gaseous BF(OH2), name: aquafluoroboron by G0W0@ωB97X-D3(BJ)//ωB97X-D3(BJ) (remark: not checked against measurements) → binding energy of occupied level 6, counted from the highest, with levels of like energy grouped 20.9 eV, binding energy of occupied level 7, counted from the highest, with levels of like energy grouped 32.5 eV, binding energy of occupied level 8, counted from the highest, with levels of like energy grouped 39.9 eV